Computed values

1. fluorine at an interfacial interstitial position in the NiGe(212)/Ge(001) contact, 1.55×10¹⁴ atoms/cm²: HSE (remark: another sort of site lies lower; a coarse k-mesh; an idealized interface; the same calculation in r2SCAN failed its lab check) n-SBH shift relative to the undoped interface 0.03 eV
2. ErAs(001)//GaAs(001) interface (As-terminated), Mg_Ga substitutional, 1.56×10¹⁴ atoms/cm²: HSE (remark: the Fermi level reaches a band edge; a coarse k-mesh; an idealized interface; the same calculation in r2SCAN failed its lab check on Si and Ge) n-SBH shift relative to the undoped interface 0.02 eV
3. P impurity on the N site at the Pt(001)/GaN(0001) interface, 0.71×10¹⁴ atoms/cm²: r²SCAN (remark: carriers limit the shift; an idealized interface; this method failed its lab check on Si and Ge) n-SBH shift relative to the undoped interface -0.49 eV
4. Ge substituting for Si at the Ti5Si3(0001)/Si(111) interface, 0.65×10¹⁴ atoms/cm²: r²SCAN (remark: another sort of site lies lower; an idealized interface; this method failed its lab check) n-SBH shift relative to the undoped interface -0.01 eV
5. H interstitial at the Al(001)/Si(001) interface, 0.42×10¹⁴ atoms/cm²: r²SCAN (remark: an idealized interface; this method failed its lab check) n-SBH shift relative to the undoped interface 0.00 eV
6. C in place of As at the interface of Ag(110) on GaAs(110), 2.2×10¹⁴ per cm²: HSE (remark: a lone dopant may differ; an idealized interface; the same calculation in r2SCAN failed its lab check on Si and Ge) n-SBH shift relative to the undoped interface 0.24 eV
7. fluorine at an interfacial interstitial position in the TiGe2(010)/Ge(001) contact, 1.24×10¹⁴ atoms/cm²: r²SCAN (remark: another sort of site lies lower; the Fermi level reaches a band edge; an idealized interface; this method failed its lab check) n-SBH shift relative to the undoped interface 0.03 eV
8. H_i at the PtSi(110)/Si0.5Ge0.5(111) interface, 1.25×10¹⁴ atoms/cm²: HSE (remark: another sort of site lies lower; the Fermi level reaches a band edge; an idealized interface; the same calculation in r2SCAN failed its lab check) n-SBH shift relative to the undoped interface 0.00 eV
9. Te substituting for Ge or Si at the PtSi(110)/Si0.5Ge0.5(111) interface, 1.25×10¹⁴ atoms/cm²: HSE (remark: a nearly equal site gives another shift; the Fermi level reaches a band edge; a lone dopant may differ; an idealized interface; the same calculation in r2SCAN failed its lab check) n-SBH shift relative to the undoped interface -0.69 eV
10. Sb in place of Si at the interface of NiSi2(001) on Si(001), 1.69×10¹⁴ per cm²: HSE (remark: the Fermi level reaches a band edge; an idealized interface; the same calculation in r2SCAN failed its lab check) n-SBH shift relative to the undoped interface -0.36 eV
11. Se in place of P at the interface of TiN(001) on InP(001), 1.43×10¹⁴ per cm²: HSE (remark: the Fermi level reaches a band edge; a coarse k-mesh; a lone dopant may differ; an idealized interface; the same calculation in r2SCAN failed its lab check on Si and Ge) n-SBH shift relative to the undoped interface 0.25 eV
12. Zr in place of Co at the interface of CoSi2(001) on Si(001), sevenfold, 1.69×10¹⁴ per cm²: HSE (remark: another sort of site lies lower; a lone dopant may differ; an idealized interface; the same calculation in r2SCAN failed its lab check) n-SBH shift relative to the undoped interface -0.33 eV
13. Pt_Ni substitutional defect at the interface between NiGe(010) and Ge(001), 1.55×10¹⁴ atoms/cm²: HSE (remark: a coarse k-mesh; an idealized interface; the same calculation in r2SCAN failed its lab check) n-SBH shift relative to the undoped interface -0.03 eV
14. hydrogen at an interfacial interstitial position in the Ti5Si3(0001)/Si(111) contact, 1.95×10¹⁴ atoms/cm²: HSE (remark: an idealized interface; the same calculation in r2SCAN failed its lab check) n-SBH shift relative to the undoped interface -0.07 eV
15. Sb substituting for Si at the ZrSi2(010)/Si(001) interface, 1.69×10¹⁴ atoms/cm²: HSE (remark: an idealized interface; the same calculation in r2SCAN failed its lab check) n-SBH shift relative to the undoped interface -0.04 eV
16. Se_Si substitutional defect at the C54 TiSi2(311)/Si(111) interface, 0.43×10¹⁴ atoms/cm²: r²SCAN (remark: an idealized interface; this method failed its lab check) n-SBH shift relative to the undoped interface -0.01 eV
17. Zn impurity on the Ga site at the interface between HfN(111) and GaN(0001), 2.85×10¹⁴ atoms/cm²: r²SCAN (remark: another sort of site lies lower; a lone dopant may differ; an idealized interface; this method failed its lab check on Si and Ge) n-SBH shift relative to the undoped interface 1.03 eV
18. Al substituting for Si at the ScSi(010)/Si(001) interface, 1.69×10¹⁴ atoms/cm²: r²SCAN (remark: a nearly equal site gives another shift; the Fermi level reaches a band edge; a lone dopant may differ; an idealized interface; this method failed its lab check) n-SBH shift relative to the undoped interface 0.06 eV
19. P substituting for Si at the TaSi2(10-10)/Si(001) interface, 1.12×10¹⁴ atoms/cm²: r²SCAN (remark: an idealized interface; this method failed its lab check) n-SBH shift relative to the undoped interface 0.00 eV
20. C49-TiSi2(010)/Si(001):Sb_Si, interface site, 0.84×10¹⁴ atoms/cm²: r²SCAN (remark: an idealized interface; this method failed its lab check) n-SBH shift relative to the undoped interface 0.03 eV
21. Ge in place of Ga at the interface of Pd(001) on GaAs(001), 1.56×10¹⁴ per cm²: r²SCAN (remark: an idealized interface; this method failed its lab check on Si and Ge) n-SBH shift relative to the undoped interface -0.04 eV
22. hydrogen at an interfacial interstitial position in the ScSi(010)/Si(001) contact, 1.69×10¹⁴ atoms/cm²: r²SCAN (remark: the Fermi level reaches a band edge; an idealized interface; this method failed its lab check) n-SBH shift relative to the undoped interface 0.00 eV
23. In substituting for Si at the ScSi(010)/Si(001) interface, 0.42×10¹⁴ atoms/cm²: r²SCAN (remark: a nearly equal site gives another shift; the Fermi level reaches a band edge; an idealized interface; this method failed its lab check) n-SBH shift relative to the undoped interface 0.00 eV
24. H_i at the CoSi2(110)/Si(110) interface, 1.59×10¹⁴ atoms/cm²: r²SCAN (remark: an idealized interface; this method failed its lab check) n-SBH shift relative to the undoped interface 0.08 eV
25. La in place of Ni at the interface of NiSi(001) on Si(001), 0.56×10¹⁴ per cm²: r²SCAN (remark: another sort of site lies lower; an idealized interface; this method failed its lab check) n-SBH shift relative to the undoped interface -0.10 eV
26. fluorine at an interfacial interstitial position in the TiSi(010)/Si(110) contact, 1.59×10¹⁴ atoms/cm²: HSE (remark: another sort of site lies lower; an idealized interface; the same calculation in r2SCAN failed its lab check) n-SBH shift relative to the undoped interface 0.10 eV
27. S impurity on the N site at the interface between HfN(111) and GaN(0001), 0.71×10¹⁴ atoms/cm²: r²SCAN (remark: carriers limit the shift; includes band bending; an idealized interface; this method failed its lab check on Si and Ge) n-SBH shift relative to the undoped interface -0.04 eV
28. chlorine at an interfacial interstitial position in the WSi2(110)/Si(111) contact, 0.49×10¹⁴ atoms/cm²: r²SCAN (remark: another sort of site lies lower; an idealized interface; this method failed its lab check) n-SBH shift relative to the undoped interface 0.00 eV
29. Ga in place of Si at the interface of CoSi2(001) on Si(001), sevenfold, 0.84×10¹⁴ per cm²: r²SCAN (remark: another sort of site lies lower; a nearly equal site gives another shift; an idealized interface; this method failed its lab check) n-SBH shift relative to the undoped interface 0.09 eV
30. Sc_Ti substitutional defect at the interface between Ti5Si3(10-11) and Si(001), 0.56×10¹⁴ atoms/cm²: r²SCAN (remark: an idealized interface; this method failed its lab check) n-SBH shift relative to the undoped interface -0.01 eV
31. Te_Si at the NiSi2(001)/Si(001) interface, 1.69×10¹⁴ atoms/cm²: r²SCAN (remark: the Fermi level reaches a band edge; a lone dopant may differ; an idealized interface; this method failed its lab check) n-SBH shift relative to the undoped interface -0.20 eV
32. In substituting for Ge or Si at the Ti5Si3(0001)/Si0.5Ge0.5(111) interface, 1.88×10¹⁴ atoms/cm²: r²SCAN (remark: another sort of site lies lower; an idealized interface; this method failed its lab check) n-SBH shift relative to the undoped interface 0.06 eV